Relaxed structures from a DFT study of interstitial C near the interface of nitrided SiO2 on the polar faces of 4H-SiC

They can include metastable forms and reference structures, such as a clean host or a free molecule. Learned potentials proposed many of the starting structures, and made any amorphous part.

A periodic cell (C167H6N26O124Si244, charge -1, net moment 1 μB), relaxed in HSE06:
567
Lattice="10.6704 11.089 0 -11.524 11.089 0 -0.4669 -0.38 26.8402" pbc="T T T"
C -3.527 11.793 0.556
C 7.564 11.794 0.574
C 3.287 7.294 0.713
C 0.206 7.948 0.699
C -9.488 13.153 0.732
C 1.609 13.156 0.741
C 2.864 18.378 0.706
C -0.227 19.037 0.699
C -0.961 2.942 0.822
C -4.756 6.519 0.763
C -1.39 14.029 0.832
C -5.189 17.607 0.773
C 1.22 5.062 0.885
N -2.716 8.789 0.91
N 8.375 8.789 0.915
N -5.685 9.567 0.891
N 5.408 9.57 0.899
N -0.547 10.973 0.926
N 10.547 10.972 0.922
N -6.51 12.47 0.947
C 0.79 16.151 0.892
N -1.844 5.824 1.028
N -8.642 10.251 0.964
N 2.454 10.253 0.971
N 4.583 12.469 0.959
N -4.422 14.702 1
N 6.673 14.698 0.997
N -7.323 15.378 0.999
N 3.771 15.375 1.002
N -2.274 16.916 1.037
Si -6.067 7.855 1.303
Si 5.027 7.858 1.308
Si -1.046 9.291 1.322
Si -3.987 10.01 1.275
Si 7.105 10.01 1.284
Si -1.789 12.225 1.335
Si 9.307 12.226 1.332
Si 1.567 19.64 1.345
Si -1.477 20.379 1.323
Si 0.771 3.335 1.445
Si 2.95 5.52 1.449
Si -3.046 7.078 1.42
Si 1.994 8.554 1.356
Si -6.952 10.761 1.384
Si 4.142 10.762 1.395
Si -9.942 11.415 1.379
Si 1.155 11.417 1.387
Si -4.834 12.995 1.371
Si 6.257 12.995 1.381
Si -7.757 13.681 1.384
Si 3.338 13.681 1.395
Si -3.477 18.168 1.428
Si -2.317 4.138 1.454
Si -0.156 6.251 1.486
Si 0.343 14.425 1.455
Si -2.744 15.228 1.462
Si -5.676 15.87 1.464
Si 5.42 15.869 1.459
Si 2.522 16.607 1.452
Si -0.586 17.341 1.493
C -6.099 7.774 3.212
C 4.996 7.776 3.218
C 1.994 8.502 3.248
C -0.966 9.243 3.23
C -3.96 10.034 3.199
C 7.132 10.032 3.205
C -1.834 12.226 3.235
C 9.26 12.226 3.23
C 1.568 19.586 3.238
C -1.396 20.329 3.228
C 0.751 3.337 3.306
C -2.261 4.09 3.316
C 2.887 5.568 3.312
C -0.116 6.291 3.333
C -3.114 7.059 3.29
C -6.949 10.737 3.263
C 4.145 10.736 3.275
C -9.942 11.471 3.262
C 1.156 11.473 3.272
C -4.805 12.949 3.257
C 6.287 12.949 3.265
C -7.805 13.684 3.273
C 3.29 13.683 3.284
C 0.324 14.425 3.318
C -2.686 15.18 3.324
C -5.661 15.921 3.324
C 5.433 15.92 3.321
C 2.459 16.654 3.315
C -0.543 17.378 3.339
C -3.543 18.148 3.3
Si 0.303 1.609 3.895
Si 2.458 3.833 3.924
Si -0.545 4.564 3.935
Si -3.535 5.332 3.934
Si 4.588 6.066 3.922
Si 1.594 6.79 3.922
Si -1.404 7.542 3.918
Si -4.393 8.302 3.869
Si 6.702 8.301 3.879
Si -7.383 9.009 3.871
Si 3.713 9.008 3.882
Si 0.727 9.745 3.895
Si -2.253 10.493 3.865
Si 8.841 10.49 3.861
Si -5.24 11.234 3.889
Si 5.854 11.232 3.898
Si -8.232 11.962 3.9
Si 2.864 11.962 3.915
Si -0.122 12.697 3.91
Si -3.109 13.446 3.91
Si 7.984 13.445 3.906
Si -6.091 14.181 3.912
Si 5.002 14.181 3.92
Si 2.031 14.92 3.938
Si -0.971 15.652 3.947
Si -3.96 16.419 3.945
Si 4.159 17.154 3.922
Si 1.168 17.878 3.925
Si -1.83 18.629 3.925
Si 0.299 20.83 3.882
C 0.303 1.613 5.779
C 2.451 3.839 5.801
C -0.544 4.573 5.809
C -3.533 5.329 5.808
C 4.587 6.065 5.803
C 1.592 6.795 5.805
C -1.404 7.543 5.799
C -4.394 8.287 5.769
C 6.702 8.284 5.781
C -7.379 9.008 5.769
C 3.716 9.005 5.783
C 0.734 9.745 5.79
C -2.252 10.49 5.769
C 8.841 10.483 5.76
C -5.238 11.233 5.782
C 5.855 11.229 5.793
C -8.229 11.967 5.786
C 2.868 11.964 5.803
C -0.119 12.701 5.799
C -3.102 13.445 5.799
C 7.989 13.443 5.793
C -6.085 14.186 5.794
C 5.006 14.184 5.806
C 2.024 14.924 5.817
C -0.966 15.659 5.823
C -3.956 16.413 5.822
C 4.156 17.154 5.803
C 1.167 17.882 5.808
C -1.827 18.626 5.808
C 0.305 20.829 5.771
Si 0.74 3.338 6.412
Si -2.259 4.087 6.412
Si 2.881 5.566 6.418
Si -0.124 6.308 6.415
Si -3.113 7.054 6.422
Si -6.094 7.788 6.413
Si 5.001 7.786 6.425
Si 2.013 8.516 6.429
Si -0.973 9.263 6.419
Si -3.961 10.003 6.406
Si 7.136 10.001 6.414
Si -6.946 10.735 6.404
Si 4.148 10.73 6.422
Si -9.94 11.465 6.393
Si 1.163 11.468 6.423
Si -1.825 12.209 6.418
Si 9.268 12.201 6.399
Si -4.808 12.955 6.419
Si 6.285 12.951 6.426
Si -7.792 13.693 6.409
Si 3.3 13.687 6.432
Si 0.315 14.425 6.435
Si -2.677 15.173 6.432
Si -5.664 15.914 6.43
Si 5.433 15.916 6.426
Si 2.45 16.652 6.432
Si -0.543 17.392 6.431
Si -3.536 18.141 6.431
Si 1.588 19.608 6.417
Si -1.4 20.351 6.414
C -1.4 1.106 8.273
C 0.741 3.341 8.288
C -2.263 4.092 8.28
C -5.236 4.825 8.303
C 2.883 5.566 8.29
C -0.128 6.313 8.287
C -3.109 7.048 8.31
C -6.092 7.783 8.291
C 5.001 7.779 8.31
C -9.08 8.522 8.301
C 2.012 8.513 8.32
C -0.97 9.264 8.306
C -3.96 9.999 8.291
C 7.136 9.996 8.303
C -6.943 10.739 8.288
C 4.149 10.727 8.312
C -9.938 11.463 8.263
C 1.168 11.468 8.307
C -1.822 12.21 8.3
C -4.806 12.963 8.3
C 6.285 12.954 8.31
C -7.787 13.699 8.279
C 3.302 13.687 8.31
C 0.316 14.426 8.314
C -2.675 15.178 8.307
C -5.666 15.913 8.313
C 2.451 16.647 8.308
C -0.542 17.394 8.306
C -3.532 18.136 8.318
C -1.397 20.354 8.298
Si -0.999 2.839 8.867
Si -3.958 3.596 8.939
Si 1.168 5.099 8.886
Si -1.824 5.807 8.934
Si -4.819 6.551 8.942
Si -7.795 7.288 8.934
Si -2.678 8.776 8.936
Si -5.669 9.5 8.93
Si 5.431 9.495 8.947
Si -8.655 10.254 8.921
Si -11.632 10.985 8.935
Si -0.536 10.985 8.943
Si -3.534 11.724 8.926
Si 7.568 11.72 8.935
Si -6.515 12.468 8.922
Si 4.577 12.455 8.944
Si -9.483 13.171 8.88
Si 1.598 13.189 8.946
Si -1.401 13.941 8.928
Si -4.376 14.689 8.945
Si -7.374 15.419 8.94
Si 3.736 15.412 8.94
Si 0.739 16.163 8.938
Si -2.242 16.9 8.95
Si -5.242 17.638 8.945
Si -0.122 19.119 8.94
Si -3.099 19.864 8.941
Si 3.296 7.281 8.953
Si 0.299 8.024 8.951
Si 2.441 10.235 8.954
C -1.007 2.834 10.712
C 1.168 5.11 10.743
C -9.474 13.161 10.736
C -3.948 3.599 10.828
C -1.82 5.801 10.832
C -4.815 6.551 10.833
C -7.8 7.284 10.812
C -2.676 8.782 10.823
C -5.677 9.492 10.819
C 5.427 9.481 10.842
C -8.653 10.267 10.802
C -11.625 10.99 10.839
C -0.53 10.988 10.836
C -3.541 11.726 10.807
C 7.573 11.723 10.826
C 4.576 12.449 10.831
C -6.515 12.481 10.803
C 1.602 13.183 10.834
C -1.403 13.941 10.802
C -4.364 14.703 10.837
C -7.376 15.423 10.837
C 3.754 15.405 10.818
C 0.743 16.163 10.814
C -2.231 16.904 10.844
C -5.239 17.636 10.834
C -0.127 19.127 10.826
C -3.097 19.871 10.829
C 3.289 7.269 10.853
C 0.287 8.016 10.855
C 2.438 10.221 10.851
Si 0.737 3.334 11.136
Si -1.378 1.141 11.44
Si -2.225 4.062 11.441
Si -3.104 7.051 11.432
Si -9.082 8.54 11.411
Si -3.978 10.002 11.434
Si 7.135 10.001 11.45
Si -6.944 10.754 11.416
Si -1.827 12.221 11.421
Si -4.813 12.978 11.429
Si 6.286 12.963 11.437
Si -7.814 13.696 11.444
Si 0.307 14.428 11.404
Si 2.466 16.631 11.427
Si -3.522 18.142 11.435
Si -5.221 4.827 11.485
Si 2.846 5.541 11.478
Si -0.117 6.276 11.487
Si 4.994 7.749 11.488
Si -6.109 7.762 11.485
Si 1.995 8.49 11.477
Si -0.975 9.278 11.47
Si 4.152 10.72 11.454
Si -9.923 11.482 11.494
Si 1.175 11.465 11.498
Si 3.305 13.696 11.467
Si -2.643 15.183 11.484
Si -5.663 15.914 11.464
Si -0.518 17.402 11.494
Si -1.392 20.364 11.483
C 0.735 3.324 12.858
C -9.08 8.571 13.233
C 0.298 14.408 13.234
C -1.358 1.163 13.34
C -3.094 7.064 13.293
C -3.996 10.006 13.312
C 7.124 10.012 13.329
C 4.147 10.704 13.338
C -6.937 10.766 13.277
C -1.847 12.22 13.283
C -4.822 12.999 13.294
C 6.277 12.969 13.303
C -7.836 13.709 13.345
C 2.476 16.588 13.264
C -3.525 18.147 13.293
C -2.188 4.047 13.359
C -5.186 4.848 13.393
C 2.816 5.498 13.408
C -0.128 6.249 13.439
C 4.972 7.714 13.407
C -6.126 7.751 13.405
C 1.981 8.464 13.36
C -0.98 9.306 13.377
C 1.193 11.447 13.437
C 3.308 13.7 13.362
C -2.615 15.193 13.421
C -5.65 15.919 13.361
C -0.494 17.429 13.399
C -1.414 20.383 13.399
C -9.93 11.493 13.488
Si 0.371 1.83 13.884
Si -2.677 2.348 13.927
Si 2.214 3.732 13.865
Si -0.369 4.376 13.89
Si -3.435 5.336 13.918
Si 3.693 8.975 13.92
Si -7.395 9.054 13.893
Si -2.317 10.532 13.921
Si 5.841 11.245 13.927
Si -5.265 11.27 13.901
Si -0.136 12.716 13.915
Si -3.102 13.464 13.925
Si 1.952 14.913 13.916
Si -3.926 16.438 13.916
Si 1.32 17.91 13.946
Si 4.535 5.952 14.043
Si -1.42 7.582 13.952
Si -4.405 8.27 13.953
Si 6.706 8.27 13.952
Si 0.737 9.712 14.048
Si 8.822 10.541 13.958
Si -8.186 11.98 13.97
Si 2.917 11.974 13.977
Si -6.107 14.219 13.976
Si 5.03 14.222 13.986
Si -0.824 15.673 14.034
Si -1.835 18.641 13.965
Si -6.579 6.011 14.083
Si 1.568 6.723 14.073
Si -10.356 9.692 14.05
C 0.746 3.298 15.169
H -4.37 8.275 15.432
H 6.711 8.292 15.427
O -3.121 5.471 15.529
O 3.504 8.923 15.545
O -7.551 9.312 15.496
O -3.863 16.599 15.538
N 1.951 17.997 15.464
O -2.708 2.166 15.566
O -2.565 10.717 15.553
O 8.558 10.714 15.594
N -5.23 11.507 15.641
O 3.208 12.044 15.6
O -7.898 12.098 15.589
O -3.117 13.263 15.558
O 4.491 5.637 15.679
N -1.579 7.792 15.667
N 5.876 11.469 15.67
N -6.154 14.188 15.742
C 1.308 15.171 15.678
O 4.276 16.709 15.693
N -2.041 18.698 15.691
N 0.767 9.414 15.793
N 4.979 14.148 15.751
C 0.031 15.6 15.796
N 0.364 20.315 15.754
N 1.641 6.786 15.855
Si -8.744 8.393 16.157
Si -3.615 11.828 16.157
Si 7.494 11.816 16.182
H 0.738 3.272 16.257
Si 2.152 8.423 16.284
Si -6.477 12.542 16.255
Si 4.63 12.517 16.268
Si -2.095 6.335 16.427
Si -2.968 17.514 16.528
H 1.946 15.229 16.55
O -0.728 5.451 16.691
Si -0.591 8.793 16.682
Si -6.606 15.543 16.731
Si 4.676 15.541 16.738
Si -0.812 19.448 16.653
Si 0.616 6.262 17.168
Si -0.399 16.558 17.337
O -0.068 18.152 17.286
O -2.036 16.506 17.399
O -3.945 18.282 17.543
O -4.877 5.106 17.726
O 0.034 7.69 17.707
O -8.413 8.447 17.726
O -3.659 11.91 17.738
O -2.847 6.772 17.763
O 2.607 8.398 17.822
O -1.227 9.761 17.805
O 7.468 11.908 17.764
O -7.731 14.906 17.775
O -5.603 16.249 17.807
O 4.442 12.538 17.881
O -6.643 12.556 17.873
O 3.598 14.996 17.88
O -1.369 20.183 17.995
Si -4.185 6.315 18.53
Si -4.965 17.54 18.543
O 1.153 5.669 18.606
O -5.136 7.612 18.701
Si -7.639 13.561 18.692
Si 3.561 13.614 18.732
O 0.198 0.375 18.8
O -9.097 12.878 18.849
O 0.31 16.227 18.79
O 5.481 7.595 18.909
O -0.348 11.908 18.942
O 2.036 13.093 18.876
O 1.784 10.438 19.128
Si -1.154 10.516 19.224
Si 7.227 11.29 19.226
Si -4.002 11.387 19.213
Si -1.475 21.205 19.221
Si -8.65 8.692 19.268
Si 2.316 8.924 19.309
O -5.2 10.286 19.258
O 5.937 10.304 19.297
O -9.095 10.24 19.439
O 8.51 10.382 19.534
Si -9.879 11.65 19.516
Si 1.179 11.896 19.499
Si -5.623 8.773 19.72
O -2.659 10.672 19.707
Si 5.296 8.904 19.835
O -4.14 17.052 19.838
O 0.954 18.693 19.852
O -3.643 5.787 19.951
Si 0.657 6.382 20.015
O -7.203 8.603 19.99
Si 0.127 17.292 20.029
O -0.966 6.162 20.123
O 1.326 7.876 20.063
O 3.715 9.058 20.1
O -4.186 12.726 20.095
O 7.179 12.6 20.171
O 4.148 13.722 20.226
O -7.079 13.767 20.191
O -1.5 17.384 20.194
O -0.445 9.897 20.588
O -2.751 14.974 20.686
Si -2.842 16.611 20.683
O -0.853 20.754 20.683
O -2.161 3.811 20.811
Si -2.286 5.442 20.752
O -4.901 8.486 21.129
O -10.189 11.879 21.107
O 1.064 11.963 21.128
O 6.003 8.544 21.23
Si -3.71 13.781 21.232
Si -3.135 2.608 21.307
O 1.194 5.698 21.39
O 0.676 16.707 21.436
Si 4.699 13.622 21.733
Si -6.496 13.657 21.69
Si 0.196 10.763 21.82
O 6.133 14.375 21.78
O -5.092 14.463 21.757
Si -10.916 10.624 21.857
O 7.628 10.4 22.14
O -2.51 5.999 22.244
O -3.44 10.412 22.153
O -6.128 12.148 22.172
O 5.025 12.108 22.22
O -3.064 17.06 22.212
O -2.98 12.967 22.439
O -2.436 1.822 22.544
Si -4.452 9.208 22.479
Si 6.6 9.224 22.542
O -0.995 11.323 22.736
O -7.586 14.197 22.737
O -0.575 0.025 22.822
O -9.828 9.918 22.828
O 1.204 9.971 22.815
O 3.598 14.189 22.759
Si 1.28 5.787 22.994
Si 8.537 11.395 23.026
Si -2.569 11.487 22.968
Si 0.836 16.84 23.024
O -5.707 9.822 23.286
O -3.713 8.117 23.366
O 7.377 8.114 23.364
O 5.419 9.838 23.448
O 1.8 4.364 23.522
Si -3.353 6.563 23.477
O 2.344 6.904 23.464
O 1.424 15.438 23.539
Si -3.828 17.642 23.478
O 1.883 17.987 23.465
Si -6.225 11.32 23.557
Si 4.864 11.331 23.63
O -4.699 5.686 23.681
O -5.18 16.785 23.696
O -0.097 6.135 23.755
O -0.541 17.18 23.779
O -7.775 11.268 23.924
O 3.296 11.277 23.911
Si 3.153 3.661 24.021
Si 2.777 14.734 24.032
Si -9.058 10.346 24.188
Si 2.002 10.366 24.173
O -2.898 11.153 24.538
O 8.132 11.083 24.578
O -6.527 7.301 24.666
O 4.561 7.327 24.722
O 4.152 4.688 24.77
Si -5.806 5.857 24.832
O -2.463 6.525 24.808
Si -8.122 7.501 24.797
Si 2.964 7.523 24.809
O -5.375 11.978 24.791
O 3.778 15.757 24.78
O -2.915 17.595 24.792
Si 5.251 5.864 24.854
O 2.5 9.044 24.928
O 5.682 12.031 24.859
O -8.554 9.029 24.951
Si -0.974 6.052 25.112
O -8.892 13.627 25.061
O 2.235 13.616 25.07
Si -1.428 17.136 25.125
O -0.05 2.156 25.234
O -10.005 11.22 25.153
O 1.071 11.236 25.155
O -0.465 13.281 25.244
O -2.808 2.361 25.374
O -3.243 13.47 25.377
O -1.106 4.471 25.484
Si -3.912 11.97 25.517
Si 7.164 11.968 25.547
O -1.556 15.566 25.521
Si 1.428 1.653 25.698
Si 1.007 12.757 25.705
Si -1.352 2.913 25.846
Si -1.783 14.007 25.86
O -0.307 7.146 26.145
O 2.119 17.781 26.144
O -0.756 18.238 26.146
O -4.996 5.882 26.221
O 2.522 6.716 26.153
O -5.447 16.945 26.234
H 0.795 4.689 26.637
H 0.362 15.776 26.643
